DFT results

Q: What does r2SCAN+rVV10 give for hydroxylated monoclinic HfO2(-111) with terminal and bridging OH coverages of 2.3 and 2.3 per nm², in which 1.5 OH per nm² have been replaced by Br (periodic surface cell, 1.31 nm² in area) (remark: from a provisional projection)?
A: The initial mean ICOHP of intact Hf–O backbonds, surface Hf later bonded to 1 added Br is -4.13 eV and the average Hf-O back-bond ICOHP after surface modification (unbroken bonds, surface Hf with 1 added Br) is -4.40 eV.